{"formula": "monoclinic ordered BeSiAs₀.₅P₁.₅", "sg": "C2", "case": "at T = 300 K", "xc": "DFT (r2SCAN)", "lattice thermal conductivity [W/(m K)]": 82, "isotopically pure lattice thermal conductivity [W/(m K)]": 83, "lattice thermal conductivity in 100 nm grains [W/(m K)]": 21, "lattice thermal diffusivity [mm²/s]": 45, "isochoric heat capacity [MJ/(m³ K)]": 1.84, "heat capacity weighted anharmonic linewidth percent of frequency": 0.24}
{"formula": "gamma-Sn₃N₄", "xc": "DFT (r2SCAN)", "volume [Å³ per atom]": 13.2}
{"formula": "tetragonal ordered ZnSn₀.₅Si₀.₅As₂", "sg": "I-4", "xc": "DFT (r2SCAN)", "elastic constant (C16) [GPa]": -0.8}
{"formula": "tetragonal BaU₂O₇", "sg": "I4₁/amd", "xc": "r²SCAN + spin-orbit coupling", "remark": "The holes are so heavy that they may hop rather than move in bands, which the calculation assumes", "undoped Seebeck coefficient with scattering by density of states (900 K) [μV/K]": 330}